Computed values

Q: What does DFT-r2SCAN give for Cd$_7$ZnSe$_8$ (P3m1) (+3.6% [11$\bar{2}$0]/[0001] shear strain)?
A: The hole mass (harmonic mean over directions) is 0.318 m_e, the energy relative to the unstrained cell is 1.536 meV/atom and the shear stress is 0.482 GPa.

Q: What does BLYP give for a two-dimensional (2D) nanosheet of ThTe$_2$I$_2$?
A: The electron affinity is 3.7 eV.

Task: estimate the DFT-PBE result for TiSn$_2$S$_5$Se (P3m1) (at the lattice parameters of HfSn$_2$S$_5$Se).
Answer: mean electron effective mass 0.44 electron masses

Q: What does PET-OMAD-S (machine-learned potential) give for InAl$_2$Sb$_3$ (P3m1)?
A: The shear modulus (Hill average) is 25.14 GPa, the Young's modulus (Hill average) is 63.88 GPa, the elastic constant C11 is 84.20 GPa, the elastic constant C12 is 27.92 GPa, the elastic constant C13 is 25.20 GPa and the elastic constant C33 is 92.61 GPa.